| crystal | space group | system | theory | remark | result |
|---|---|---|---|---|---|
| Fe3PdNi4 | Pmma | Ru substituting for Fe (site 3 of 3), 1 in 12 | LDA | doubtful: it includes the strain energy of another functional's geometry | energy of substitution 0.80 eV |
| ordered Sr₀.₂₅Ca₀.₇₅ZrO₃ | Pm | - | r²SCAN | - | calculated bandgap 4.50 eV |
| K2Cd2SSe2 | C2/m | - | PBEsol | - | average electron effective mass 0.19 m0 |
| CaMgIn | P4/nmm | - | r²SCAN | - | near-Fermi-level density of states (DOS, window half-width ≈ 0.4 eV) 0.471 states/eV per atom |
| uranium tetraaluminide(100) surface | Imma | 4.3 Å thick film | PBEsol | not the ground state | E_vac − EF 3.77 eV |
| Y5Ir2Ga | Fmmm | Sn substituting for Ga, 1 in 4 | BEEF-vdW | - | near-Fermi-level density of states (DOS, window half-width ≈ 0.4 eV) 0.953 states/eV per atom |
| tetragonal Nb₄N₃ | - | Mg-on-Nb substitution (4-fold site), 1 out of 20 | PET-OMat-S (machine-learned potential) | - | energy of substitution 0.30 eV |
| austenite (iron) | - | Sb on a lattice site, 1 out of 27 | WC | - | near-Fermi-level density of states (DOS, window half-width ≈ 0.4 eV) 1.311 states/eV per atom; near-EF spin polarization -44.26 %; total magnetization of the cell 65.4 μ_B; largest single-site spin moment (m_max) 2.631 μ_B |